crystal & symmetry & method & remark & ΔH$_{f}$ [eV per atom] \\
\hline
In2B5N7 & Cm & HSE06 hybrid DFT & - & -0.43 \\
Ga$_{4}$PtRu$_{3}$ & R-3m & r²SCAN+D3(BJ) & doubtful: it includes the strain energy of another functional's geometry & -0.49 \\